r2SCAN predicts that substitutional Cu on the Ni sublattice at the NiAl(110)/bcc Ta(110) coincidence interface (solute coverage 1 atom per 0.70 nm², 2:3 coincidence cell, 0° rotation, Ta strained 0.1% and 0.1%) (remark: not checked against measurements; an idealized interface, with no sites tried inside the Ta; the conductor would break within itself first) has a free-surface segregation energy (substitutional, bulk NiAl reference, solute on the NiAl fracture face, negative = binding) of -0.37 eV.